{"formula": "amorphous InGaZnO4", "case": "O atom (bonded to 2 In, 1 Ga and 1 Zn; to 1 In, 1 Ga and 1 Zn without the defect; 3.98 Å from the defect) at an O vacancy holding one H (charge +1; as H on metal; the missing O was bonded to 1 In, 1 Ga and 2 Zn; nearest metals Ga at 1.9 Å, In at 2.3 Å, Zn at 2.6 Å, Zn at 3.1 Å and In at 3.6 Å)", "xc": "HSE06 on r²SCAN geometries", "remark": "such values missed their lab check; a learned potential made the glass; includes a lasting rearrangement of the glass", "C_Q (e²qQ/h) of ¹⁷O [MHz]": 2.56}